* TiTaCr4 (#216): AM05 density of states within about 0.4 eV of the Fermi energy 0.801 states/eV per atom
* Al (P4132), (001) surface, 8.7 Å film: DFT (LDA) work function Φ 4.25 eV [observed: Al (fcc, Fm-3m): work function = 4.41 eV ((001) face)]
* β-PbO, Re at the Pb position (Re_Pb), substitution level 1/16: rVV10 (remark: doubtful: the moment doesn't fit the electron count, so bands are partly filled on this k-mesh) total magnetic moment per cell 0.852 Bohr magnetons, maximum spin magnetic moment on a single atom 0.057 Bohr magnetons
* ZrCoBC (P4/nmm), (100) surface, 5.0 Å film: DFT-HSE06 calculated electronic band gap 0.00 eV